DFT results

compound & system & functional & remark & result \\
\hline
a free-standing (0001) film of 4 cation layers cut from hexagonal (P-3m1) La2O3 & indexed on a 3.9 × 3.9 × 6.1 Å cell, 2×2 cell, with 1 H2O taken up on each face per 53 Å² cell & r²SCAN+rVV10 & not checked against measurements; it may have no barrier to the lower form; sensitive to the arrangement of H; only metastable; the k-mesh can miss a band edge & electron affinity from the bulk CBM, averaged over both surfaces 0.82 eV \\
freestanding Hf0.5Zr0.5O2 membrane with (111) faces and 5 cation layers, derived from the centrosymmetric Pbcn polymorph & 4.9 × 5.7 × 5.2 Å cell setting, Hf/Zr ordered in alternate layers, substitutional NH on 2 O site(s) per 48 Å² of each surface & one-shot HSE06 on r²SCAN+rVV10 orbitals and geometries & not checked against measurements; it may have no barrier to the lower form; sensitive to the arrangement of H; only metastable; the k-mesh can miss a band edge & electron affinity Eea of the termination with the higher vacuum energy, using the bulk conduction band edge 1.49 eV; electron affinity from the bulk CBM at the surface with the lower vacuum level 1.36 eV \\